Calculated properties

formula; case; functional; remark; result
(101) face of α-cristobalite (SiO2) bearing 4.9 single silanols (≡Si–OH) per square nanometre; reaction O-H* + GeCl4 → O-GeCl3* + HCl (first ligand exchange), in-plane supercell area of 1.63 nm²; r2SCAN+rVV10; -; final-state Ge–O bond length (new bond) 1.74 Å
Si0.5Ge0.5(100)-(2×1) with one H per dimer atom; etch step (*Ge)2(*SiH)GeH + H2O2(g) → (*Ge)2GeH(OH) + *SiH(OH) (H2O2 breaking the Ge-Si dimer bond), surface area of 1.22 nm² per cell; r2SCAN+rVV10; one random arrangement of the alloy; "Ge-O distance of the newly formed bond in the product 1.83 Å; Si-O distance of the newly formed bond in the product 1.63 Å"